| Formula | Case | Method | Remark | O-Si bond distance [Å] | Length of the O-C bond to the adsorbed species [Å] |
|---|---|---|---|---|---|
| dried amorphous SiO₂ surface with strained, exposed Si and a free OH density of 1.4 nm⁻² | surface O atom (bonded to Si, and to C of the adsorbate; 1.8 Å below the adsorbate-free surface's top heavy atom) beside reacted CF2 (inserted into a surface Si-O bond), at a coverage of 0.69/nm² | r2SCAN+rVV10 | one small patch, and a learned potential made the glass; the surface is metastable, as it has a lower form; other products may be lower | 1.64 | 1.37 |